underdense amorphous InGaZnO4 of density 5.53 g/cm³, O atom (bonded to 1 In and 2 Ga; 2.94 Å from the defect) at an O vacancy holding two H (charge +2; as one H on metal and a hydroxyl; the missing O was bonded to 2 In and 2 Zn; nearest metals In at 1.9 Å, In at 2.1 Å, Zn at 2.4 Å, Zn at 3.1 Å and Ga at 3.6 Å) by r2SCAN (remark: not checked against measurements; a learned potential made the glass; without the cell's charged background, about 0.2 eV higher per unit of positive charge; with the core hole its sign may differ) -> initial-state O 1s binding-energy shift (relative to its element's mean in the defect-free film) 0.79 eV, initial-state O 1s binding-energy shift (relative to the same atom without the defect) 0.27 eV
amorphous multicomponent oxide with In, Ga and Zn cations in a mole ratio of 3:1:2, O atom (bonded to 2 In, 1 Ga and 1 Zn; 2.67 Å from the defect) at an O vacancy holding two H (charge 0; as two H on metals; the missing O was bonded to 2 In and 1 Ga; nearest metals In at 1.8 Å, Ga at 2.1 Å, In at 2.4 Å, Ga at 3.1 Å and Zn at 3.4 Å) by r2SCAN (remark: not checked against measurements; a learned potential made the glass; includes a lasting rearrangement of the glass; with the core hole its sign may differ) -> initial-state O 1s binding-energy shift (relative to its element's mean in the defect-free film) 0.60 eV, initial-state O 1s binding-energy shift (relative to the same atom without the defect) 0.10 eV